Computed values

WO3 in P6, temperature: 300
functional: Boltzmann equation in r2SCAN+U
average lattice thermal conductivity at 300 K from the Boltzmann transport equation with r2SCAN+U: 4.13 W m-1 K-1
lattice thermal conductivity κl along the lowest-conductivity direction, calculated with r²SCAN+U at 300 K: 2.20 W m-1 K-1
lattice thermal conductivity anisotropy κ_max/κ_min at 300 K (r2SCAN+U): 3.6
mean phonon Γ/ω (r2SCAN+U, 300 K): 2.3 %
proportion of κ_lat due to intermode phonon tunnelling at 300 K (Boltzmann transport, r²SCAN+U): 19.56 %

NiMgO2 in R-3m, temperature: 300, grain: 20
functional: Boltzmann equation in r2SCAN+U
remark: without scattering by spins
average lattice thermal conductivity at 300 K from the Boltzmann transport equation with r2SCAN+U: 25.83 W m-1 K-1
κ_lat along the lowest-conductivity axis (T = 300 K, BTE, r²SCAN+U): 22.72 W m-1 K-1
κ_lat anisotropy ratio (max/min) at 300 K from BTE calculations using r2SCAN with a Hubbard U correction: 1.21
average lattice thermal conductivity at 300 K for a grain size of 20 nm (r2SCAN+U): 9.7 W m-1 K-1